Calculated properties

## silicon (Si), V_Si-Ga_Si associate, net spin 1 μB at charge 0 and 2 μB at charge -1
HSE06 results
remark: the spin is unsure; such values missed their lab check
emission FWHM at 0 K for electron capture in charge state 0: 0.13 eV
full width at half maximum of the emission band at 0 K for hole capture at charge -1: 0.09 eV

## monoclinic HfO2 [P21/c], Ru on Hf's site, net spin 2 μB at charge 0 and 1 μB at charge -1
DD-r²SCAN results
remark: the host also self-traps holes; such values missed their lab check
full width at half maximum of the emission band at 0 K for hole capture at charge -1: 0.52 eV

## beta-silicon nitride, Rh_Si, net spin 1 μB at charge 0 and 2 μB at charge -1
HISS results
remark: such values missed their lab check
emission FWHM at 0 K for electron capture in charge state 0: 0.56 eV

## alpha-quartz silicon dioxide, H_i-Mg_Si associate, net spin 1 μB at charge +2 and 0 μB at charge +1
HISS results
remark: it has rearranged away from the named sites; the same atoms are lower as another defect; such values missed their lab check
emission FWHM at 0 K for electron capture in charge state +2: 0.74 eV

## aluminum nitride (AlN), Ge_N, net spin 1 μB at charge +4 and 2 μB at charge +3
HSE06 results
remark: one charge is never the lowest (negative U); an unsure charge correction; such values missed their lab check
emission FWHM at 0 K for electron capture in charge state +4: 0.55 eV

## 4H-SiC [P63mc], Mo on Si's site, on the quasi-cubic site of Si, net spin 0 μB at charge +2 and 1 μB at charge +1
HSE06 results
remark: such values missed their lab check
emission FWHM at 0 K for electron capture in charge state +2: 0.40 eV

## gallium(III) nitride (GaN), Si_N, net spin 1 μB at charge 0 and 0 μB at charge -1
HISS results
remark: such values missed their lab check
emission FWHM at 0 K for electron capture in charge state 0: 0.44 eV
full width at half maximum of the emission band at 0 K for hole capture at charge -1: 0.41 eV

## zinc(II) oxide (ZnO), N_O, net spin 1 μB at charge 0 and 0 μB at charge -1
HISS results
remark: this level is far from its measurements; such values missed their lab check
full width at half maximum of the emission band at 0 K for hole capture at charge -1: 0.42 eV

## monoclinic gallia, V_Ga, on the Ga site with 4 O neighbours at a mean 1.84 Å, net spin 2 μB at charge -1 and 1 μB at charge -2, in a metastable form at charge -2
r2SCAN results
remark: one charge is never the lowest (negative U); such values missed their lab check
emission FWHM at 0 K for electron capture in charge state -1: 0.41 eV

## hexagonal lanthanum(III) oxide, Y_La, net spin 0 μB at charge 0 and 1 μB at charge -1
DD-r²SCAN results
remark: the host also self-traps holes; such values missed their lab check
full width at half maximum of the emission band at 0 K for hole capture at charge -1: 0.48 eV

## InGaZnO4 [P2/m], vacancy of O next to a vacancy of O, with its cations ordered, on the O site with 1 Ga + 3 In neighbours at a mean 2.15 Å and the O site with 1 Ga + 3 In neighbours at a mean 2.15 Å, net spin 1 μB at charge +3 and 0 μB at charge +2
DD-r²SCAN results
remark: one charge is never the lowest (negative U); such values missed their lab check
emission FWHM at 0 K for electron capture in charge state +3: 0.38 eV
full width at half maximum of the emission band at 0 K for hole capture at charge +2: 0.41 eV

## zinc-blende GaAs [F-43m], Si on Ga's site next to a vacancy of As, net spin 1 μB at charge +1 and 0 μB at charge 0
HSE06 results
remark: one charge is never the lowest (negative U); such values missed their lab check
emission FWHM at 0 K for electron capture in charge state +1: 0.19 eV